Simulation summary

1. bare Mo(110) surface relative to amorphous SiO2 with 4.1 OH nm⁻², initial uptake of MoCl5 after the inhibitor p-toluidine (100 Pa; a full layer wherever it stays), 10 Pa precursor partial pressure: transition-state theory on optB88-vdW//r2SCAN+rVV10 (no better than guessing on published processes) (remark: r2SCAN+rVV10 missed its lab check on sticking probabilities; first steps on ideal surfaces, not a film's selectivity; one patch of a glass that a learned potential made; the slab has a lower form; this approach missed its lab check on selectivity; uptake on Mo(110) may be too high; uptake on SiO2 may be too low) orders of magnitude by which uptake on Mo(110) is faster than on SiO2 at 250 °C 0.0, orders of magnitude by which uptake on Mo(110) is faster than on SiO2 at 400 °C 0.4, orders of magnitude by which uptake on Mo(110) is faster than on SiO2 at 550 °C 0.2